Computed values

According to ωB97X-D3(BJ), gaseous Ta(iPr)Cl4⁻ (doublet, anion of: tetrachloro(isopropyl)tantalum) has a maximum Cl-Ta-Cl angle of 178 °. According to HISS, oxygen interstitial defect in amorphous In-Ga-Zn oxide of metal composition In:Ga:Zn = 1:1:2 (at a site where it rests at charge 0 as a peroxide ion, with O bonded to Ga at 2.14 Å, Zn at 2.16 Å, In at 2.22 Å, and O bonded to Ga at 1.91 Å, Zn at 2.10 Å, Zn at 2.11 Å) (remark: a learned potential made the glass; not checked against measurements, and a related check on crystals missed; a single hole may be bound too weakly; one site in one model) has a U_eff of -0.95 eV. According to HSE06 on r2SCAN geometries, Co dissolved interstitially in a-SiCN:H with 39% H (0 charge state, average over supercells) (remark: not checked against measurements; the glass is a bond-switching model) has a diffusion barrier for 10 Å of travel starting at the global-minimum site of 1.97 eV. According to ωB97X-D3(BJ), gaseous SiCl(OMe)3⁺ (doublet, cation of: chlorotrimethoxysilane) has a r(Si-Cl) of 1.987 Å, a min. Si-O distance (centre to ligand) of 1.581 Å, a largest Si–O separation between centre and ligand of 1.754 Å, a Cl-Si-O bond angle (min.) of 106 °, a largest Cl–Si–O bond angle of 117 ° and a smallest ∠(O–Si–O) of 95 °. According to r2SCAN meta-GGA, the coincidence interface of Cu(111) with N-terminated TiN(111) (matched at 4:3 surface cells, rotated by 30°, TiN strained by -2.4% and -2.4%) (remark: not checked against measurements; an idealized interface) has a work of separation for cleavage within the Cu, with its interfacial layer left attached of 3.47 J m-2. At the r2SCAN molecular dynamics level, the recoil ejection of SiF2 from the surface of initially bare Si(100), with buckled dimers (p(2×2)), then modified (added HF: 5.1 per nm²) (kick along the outward normal to the group SiF2 as a whole, which has 2 Si-Si bonds to the surface and whose Si lies 1.37 Å below the highest atom, 1.18 nm² cell at 0 K, one trajectory after a recoil of 5.607 eV) shows a Δz(SiF2, t = 13.3 fs) of 0.52 Å, a Δz(SiF2, t = 28.3 fs) of 1.03 Å, a Δz(SiF2, t = 47.8 fs) of 1.53 Å, a Δz(SiF2, t = 83.8 fs) of 2.00 Å, a Δz(SiF2, t = 155.8 fs) of 2.51 Å and a Δz(SiF2, t = 220.3 fs) of 3.01 Å. At the scalar-relativistic MP2 level, an isolated neutral Li–C atom pair (lowest state found, impact parameter b = 0, vs. E_cm) (remark: not checked against measurements) shows a r_min(E = 1 eV) of 1.272 Å, a r_min(E = 3 eV) of 1.177 Å, a r_min(E = 10 eV) of 0.926 Å, a r_min(E = 30 eV) of 0.641 Å, a r_min(E = 100 eV) of 0.4194 Å and a r_min(E = 300 eV) of 0.2665 Å. According to LC-ωPBE-D3(BJ)/SMD//B3LYP-D4, the aqueous cleavage of the Si-Si bond of SiH2(OH)-SiH2BH3⁻ (a cluster model of boron-doped silicon) by OH⁻ (with 3 extra explicit water molecules and 1 M etchant, via an associative route) (remark: this method missed its lab check; the change with temperature is unreliable; continuum solvation is poor at so high a charge; B3LYP-D4 and ωB97M-V disagree, so the saddle may be misplaced) has a decadic logarithm of the Eyring–Polanyi rate per bond in s⁻¹ at 80 °C with etchant at 1 mol dm⁻³ of -4.6. At the r2SCAN-D4//ωB97X-D3(BJ) level, the gas-phase electron-impact dissociative ionization AlCl2(SH) + e⁻ → SH⁺ + AlCl2 + 2e⁻ (remark: not checked against measurements) shows a thermodynamic threshold energy at 0 K of 14.22 eV. According to PBEsol on HSE06 geometries, the model's 10 O atoms bonded to two In and one Hf in the amorphous HfO2 in a stack of HfO2-covered, indium-terminated InAs(001) (remark: atoms' shifts narrowly missed their lab check; one small model of the interface) has a site-averaged O 1s XPS binding energy shift from the mean peak position inside the amorphous HfO2 (initial-state approximation) of -0.03 eV, a lowest initial-state shift ΔE_B of the O 1s level relative to its mean in the interior of the amorphous HfO2 of -0.39 eV and a maximum initial-state O 1s core-level shift relative to the mean line inside the amorphous HfO2 of 0.31 eV. According to HISS, interstitial H near the a-Al2O3/a-InGaZn4O7 interface (distance to interface 2 = 4.4 Å, in a-InGaZn4O7, CN(O) = 1 at q = +1, CN(In) = 1 and CN(Zn) = 1 at q = -1, E_F - E_VBM(a-InGaZn4O7) = 0, μ referenced to H2 molecules) (remark: one site in one model; not checked against measurements) has a ΔH_f (q = +1) of -3.52 eV. According to r2SCAN meta-GGA, an O atom (neighbours Ga at 1.82 Å (which has 4 O), In at 2.14 Å (4 O), In at 2.15 Å (5 O); 2.72 Å from the defect) at an O vacancy (charge +1; the missing O was bonded to 1 In, 1 Ga and 1 Zn; nearest metals In at 1.7 Å, Zn at 1.9 Å, Ga at 2.7 Å, Zn at 2.9 Å and Zn at 3.6 Å) in amorphous InGaZnO4 of low density (4.75 g/cm³) (remark: a learned potential made the glass; this form is never the stable one in HSE06) has a l = 0 component of the spin population in the atom's PAW augmentation sphere of 0.011 electrons and a n_p↑ − n_p↓ within the atomic PAW sphere of 0.055 electrons. At the rev-vdW-DF2 on r2SCAN+rVV10 geometries level, the reaction Si-C + H2 → Si-H + H-C of one molecule with one Si-C bond in amorphous SiBCN network in which 8% of the atoms are hydrogen (simulation cell Si28B24N54C8H10) (at one 1.96 Å bond picked as typical, with the attacked Si bonded to 3 N and 1 C, and the leaving C to 1 B and 3 Si at angles of 80°, 108° and 134° to the bond) (remark: the same calculation in r2SCAN+rVV10 missed its lab check on reaction energies; the glass is a bond-switching model; other bonds change too; this glass's gap and easiest reactions may be those of defects) shows a reaction energy relative to the gas-phase molecule and the pristine glass (negative = exothermic) of 0.63 eV. At the DLPNO-CCSD(T)/CBS//B3LYP-D4 plus ωB97M-V/SMD solvation level, the aqueous cleavage of the Si-N bond of Si(NH2)2-NH in the ring Si(NH2)2NH(SiH2NH) (a cluster model of silicon nitride) by acid hydrolysis with H3O⁺ (3 further explicit waters, etchant at 1 mol/L, a second alternative to the lowest path found, associative path) (remark: this method missed its lab check; a structure keeps a stray imaginary mode; ωB97M-V's Si-N barriers are far below those from measured etch rates) shows an effective activation Gibbs energy at 25 °C (maximum rise above the lowest preceding minimum, reactants included) of 18.2 kJ mol⁻¹. At the r2SCAN molecular dynamics level, one impact of a neutral 35 eV Ar atom on amorphous SiO2 with a free OH surface concentration of 1.4 × 10¹⁴ cm⁻² (incident along the normal, aimed at a point 0.1 Å from the highest Si atom, on a line that passes 1.28 Å from O at the top and 1.96 Å from H 0.1 Å above the top, slab at 0 K) (remark: one trajectory, not a mean; a learned potential made the glass) shows a d_max(Ar) below the top atom of the target (negative above it) of -0.22 Å, a r_min(projectile–H) over the trajectory of 2.24 Å, a r_min(projectile–O) over the trajectory of 1.78 Å, a r_min(projectile–Si) over the trajectory of 1.49 Å, an energy of the most energetic O recoil in the target of 7.66 eV and an energy of the most energetic Si recoil in the target of 7.32 eV. According to r2SCAN+rVV10, Si-alloyed polar Pca2₁ HfO2 with Si on 6.25% of cation sites (film orientation (111), biaxial strain +1%, one Hf30Si2O64 SQS, switching path: uniform, polar ↔ spacer layer swap) (remark: this method missed its lab check; real films switch at far lower fields) has an intrinsic coercive field from the maximum slope of the switching path, forward of 7.8 MV/cm and an intrinsic coercive field for backward switching, from the steepest slope of the energy path of 7.9 MV/cm. According to ωB97X-D3(BJ), gaseous BH3(PH3)⁺ (doublet, cation of: trihydrido(phosphine)boron) has a min. B-H distance (centre to ligand) of 1.178 Å, a largest B–H separation between centre and ligand of 1.283 Å, a r(B-P) of 1.909 Å, a smallest ∠(H–B–H) of 48 °, a maximum H-B-H angle of 118 ° and a H-B-P bond angle (min.) of 114 °. At the r2SCAN + Boltzmann transport with a constant mean free path level, Pd5CdAs [P4/mmm] (r2SCAN structure) (remark: this method missed its lab check) shows an apparent Hall density at T = 295 K based on the magnitude of the average R_H of 2.41 ×10²² cm⁻³ and a Hall-effect mobility at 295 K per nm of carrier mean free path of 1.71 cm2/V·s. At the ωB97X-D3(BJ) level, gaseous As(NCO)3⁻ (doublet, anion of: tris(isocyanato)arsine) shows a Hirshfeld charge on As of 0.35 e, a least positive Hirshfeld charge on one isocyanato ligand of -0.56 e, a most positive Hirshfeld charge on one isocyanato ligand of -0.29 e, a Hirshfeld spin population on the As atom of 0.75, a lowest Hirshfeld spin population on one isocyanato ligand of 0.06 and a highest Hirshfeld spin population on one isocyanato ligand of 0.11. At the optB88-vdW//rev-vdW-DF2 level, SiCl3F/MoSi2(110) (tetragonal phase, Mo/Si-terminated) (remark: the same calculation in rev-vdW-DF2 missed its lab check) shows an E_ads (negative if bound) of -1.81 eV and a reaction energy of formation from gaseous HF, SiH4, HCl and H2 of -5.58 eV. According to a collision-limit estimate on PBE0-D3(BJ), the gas-phase reaction ZrH(OMe)3 → ZrH(OMe)2 + OMe (remark: not checked against measurements) has an upper bound on log10(k∞/s⁻¹) at 200 °C of -33.3, an upper bound on log10(k∞/s⁻¹) at 300 °C of -24.1 and an upper bound on log10(k∞/s⁻¹) at 400 °C of -17.6. According to HSE06 ΔSCF on r2SCAN+rVV10 geometries, a Hf atom (bonded to 4 F, and to 3 O of the surface) of intact adsorbed HfF4 on hydroxylated α-Al2O3(0001) surface with 15.3 bridging OH groups per nm² (adsorbate coverage of 0.73 per nm²) (remark: not checked against measurements; less sure for a transition metal in a compound) has a Hf 4f7/2 XPS peak shift in binding energy, referenced to Hf with 4 bonded F neighbours in HfF4 vapour of -4.43 eV. According to PBE0-D3(BJ), the gas-phase reaction AlCl3(NMe3) → AlCl3 + NMe3 has a reactant Al-N distance to the leaving group of 2.004 Å, a cumulative Wiberg-Mayer bond order of the leaving ligand to the remaining fragment of 0.41, a relaxed bond force constant k_relaxed for the bond that dissociates of 149 N/m, a QTAIM charge of the leaving ligand in the reactant of 0.03 e and an electronic dissociation energy to frozen fragments of 240 kJ mol⁻¹. According to r2SCAN with semicore states, an O atom (bonded to 3 In at 2.03 to 2.11 Å) in amorphous In-Ga-Zn oxide (In:Ga:Zn = 4:2:3) (defect-free, quenched sample 3) (remark: such values missed their lab check; a learned potential made the glass) has a ¹⁷O C_Q of 4.67 MHz. According to r2SCAN + transition-state theory with a kT/h prefactor, V_O near the a-Al2O3/a-InGa3Zn2O8 interface (0.8 Å into the amorphous InGa3Zn2O8 from interface 2, total charge 0, reaction: the O vacancy + H2 → 2 H on its cations) (remark: one path at one site in one model; not checked against measurements) has a zero-point-corrected log10 of the reverse reaction rate in s⁻¹ at 125 °C of -4.1 and a zero-point-corrected log10 of the reverse reaction rate in s⁻¹ at 400 °C of 3.1. At the DFT (PBEsol) level, Nb substituting for Ru in B2 ruthenium aluminide [Pm-3m] (remark: not checked against measurements) shows an elastic dipole P, with P_ij = P δ_ij (positive for expansion of the host) of 9.4 eV. According to ωB97M-V//ωB97X-D3(BJ), the gas-phase dissociative electron attachment e⁻ + SiH2(nBu) → SiH2 + nBu⁻ (remark: not checked against measurements) has a thermodynamic threshold energy at 0 K of 2.53 eV. At the RPBE//r2SCAN+rVV10 level, the reaction O(g) → O(surface) on O-covered Cu(100) at a coverage of 3.9 O atoms/nm², starting from the clean surface (1.01 nm² surface cell) (remark: r2SCAN+rVV10 missed its lab check) shows an integral reaction energy at this coverage, averaged from zero coverage of -4.48 eV. According to RPBE//rev-vdW-DF2, CH3CHCH adsorbed on Ni-terminated δ-Ni2Si(100) (axes b < a < c) (remark: the same calculation in rev-vdW-DF2 missed its lab check) has a formation energy ΔE_f with respect to gaseous CH4 and H2 of 3.11 eV. According to r2SCAN+rVV10, polar orthorhombic (Pca21) HfO2 with Ce on 12.5% of the cation sites, with the dopants filling adjacent cation planes in turn, normal to the polar phase's a axis (stress-free, Hf28Ce4O64 cell) has an effective number of nearest neighbors of Ce of 6.7, an average bond length of Ce of 2.261 Å, an effective number of nearest neighbors of Hf of 6.8, an average bond length of Hf of 2.137 Å, an effective number of nearest neighbors of O of 3.4 and an average bond length of O of 2.147 Å. According to r2SCAN meta-GGA, V_O + 2 F near the a-HfO2/a-InGa3Zn2O8 interface (0.7 Å deep in a-InGa3Zn2O8, measured from interface 1) (remark: one site in one model; a nearby site is lower; a lower state of another sort isn't counted; a lower structure may be missing; not checked against measurements) has a passivation reaction energy referenced to F2 molecules, with the Fermi level at mid-gap of amorphous InGa3Zn2O8 (negative = exothermic) of -5.22 eV and a reaction energy of defect + 2 HF → passivated defect + H2 (negative if exothermic), Fermi level at mid-gap of amorphous InGa3Zn2O8 of 0.41 eV. At the r2SCAN+rVV10 level, InMe3 adsorbed on bare CoSi2(111), ending in a Si-Co-Si trilayer (non-dissociative adsorption, θ = 0.91 nm⁻²) (remark: at best metastable, as a reacted form is lower in r2SCAN+rVV10) shows a net QTAIM charge of the adsorbate of -0.05 e and a change in surface work function due to the adsorbate of 0.13 eV.